According to r2SCAN+rVV10, C on Se's site in free-standing monolayer 1T-HfSe2 (remark: depends on the cell's size; one charge is never the lowest in HSE06 (negative U); such values missed their lab check) has a transition level ε(0/−1) measured from the VBM of 0.21 eV, a transition level ε(0/−1) measured down from the CBM of 0.75 eV and a vacuum-referenced (0/-1) charge transition level of -5.69 eV.
At the r2SCAN level, interstitial Si in 4H-SiC (space group P6₃mc) (total magnetic moment 1 μB for q = +3 and 0 μB for q = +2) (remark: one charge is never the lowest (negative U); this method missed its lab check) shows a transition level ε(+3/+2) measured from the VBM of 0.52 eV and a transition level ε(+3/+2) measured down from the CBM of 2.09 eV.
According to HSE06, Si_Mo defect in a free-standing 2H-MoTe₂ monolayer (remark: such values missed their lab check) has a transition level ε(+2/+1) measured from the VBM of -0.33 eV, a transition level ε(+2/+1) measured down from the CBM of 1.90 eV, a vacuum-referenced (+2/+1) charge transition level of -5.55 eV, a transition level ε(+1/0) measured from the VBM of 0.20 eV, a transition level ε(+1/0) measured down from the CBM of 1.37 eV and a vacuum-referenced (+1/0) charge transition level of -5.02 eV.
According to DD-RSH-CAM, a Ce atom occupying a Ti lattice site in anatase TiO₂ (space group I4₁/amd) (remark: less sure for a partly filled d or f shell; the carriers may be the host's own; a charge may not be stable; not checked against measurements) has a transition level ε(+4/+3) measured from the VBM of 0.55 eV, a transition level ε(+4/+3) measured down from the CBM of 4.11 eV, a transition level ε(+3/+2) measured from the VBM of 1.29 eV, a transition level ε(+3/+2) measured down from the CBM of 3.37 eV, a transition level ε(+2/0) measured from the VBM of 1.60 eV and a transition level ε(+2/0) measured down from the CBM of 3.06 eV.
At the DD-r2SCAN level, an Ir atom occupying a Ga lattice site in Ga1 In1 O4 Zn1 (space group P2/m) (no cation disorder, net spin moment per supercell 1 μB in charge state +1 and 2 μB in charge state 0) shows a transition level ε(+1/0) measured from the VBM of 2.63 eV and a transition level ε(+1/0) measured down from the CBM of 1.45 eV.
At the r2SCAN level, an oxygen divacancy (V_O–V_O) in ferroelectric orthorhombic HfO₂ (charge-state-specific ground-state geometry) (remark: its two charges lie on unlike sites or axes; not checked against measurements) shows a transition level ε(−2/−4) measured from the VBM of 4.58 eV, a ∂(ε(-2/-4) − E_VBM)/∂P of 19 meV/GPa and a pressure coefficient of the (-2/-4) transition level relative to the conduction band, as depth below the CBM of -8 meV/GPa.
According to HSE06, an O vacancy in monoclinic ZrO₂ (space group P2₁/c) (at the O site with 4 Zr neighbors (average distance 2.21 Å), spin moment 0 μB in the 0 charge state and 1 μB in the -1 charge state) has a transition level ε(0/−1) measured from the VBM of 5.01 eV and a transition level ε(0/−1) measured down from the CBM of 0.28 eV.
According to dielectric-dependent range-separated hybrid r2SCAN, F_S in free-standing monolayer 1T-PtS₂ (remark: such values missed their lab check) has a transition level ε(+1/0) measured from the VBM of 1.42 eV, a transition level ε(+1/0) measured down from the CBM of 1.74 eV, a vacuum-referenced (+1/0) charge transition level of -5.84 eV, a transition level ε(0/−1) measured from the VBM of 2.53 eV, a transition level ε(0/−1) measured down from the CBM of 0.63 eV and a vacuum-referenced (0/-1) charge transition level of -4.74 eV.
According to HSE06, interstitial O in h-BN (space group P63/mmc) (remark: a lower state may be missing; a charge may not be stable; the host's gap may be too narrow; this method missed its lab check) has a transition level ε(0/−1) measured from the VBM of 2.59 eV, a transition level ε(0/−1) measured down from the CBM of 2.92 eV, a transition level ε(−1/−2) measured from the VBM of 2.68 eV and a transition level ε(−1/−2) measured down from the CBM of 2.83 eV.
At the HSE06 level, N on O's site in amorphous In2O3 (mean over 4 sites with 3 In around the replaced O) (remark: a learned potential made the glass; not checked against measurements, and a related check on crystals missed) shows a transition level ε(+1/−1) measured from the VBM of 1.85 eV.
At the DD-RSH-CAM level, a Sb atom occupying a Ga lattice site in zinc-blende GaAs (space group F4̄3m) (remark: spin-orbit coupling matters here, and is left out) shows a transition level ε(+2/+1) measured from the VBM of 0.81 eV, a transition level ε(+2/+1) measured down from the CBM of 0.76 eV, a transition level ε(+1/0) measured from the VBM of 1.10 eV and a transition level ε(+1/0) measured down from the CBM of 0.47 eV.
At the r2SCAN+rVV10 level, Cl substituting for S in an isolated 2H-WS₂ monolayer biaxially stretched by 2% (remark: depends on the cell's size; a carrier spreads over the cell; such values missed their lab check) shows a transition level ε(+1/0) measured from the VBM of 1.01 eV, a transition level ε(+1/0) measured down from the CBM of 0.46 eV and a vacuum-referenced (+1/0) charge transition level of -4.81 eV.